Simulation summary

Crystal & Symmetry & System & Theory & Remark & Highest Γ-point phonon frequency [cm-1] \\
\hline
MgHgS2 & R3m & - & PBEsol & without LO-TO splitting & 329 \\
ordered Ge$_{0.875}$Si$_{0.125}$ & Amm2, #38 & +4.5% shear strain between [001] and [100] & r2SCAN & without LO-TO splitting & 400 \\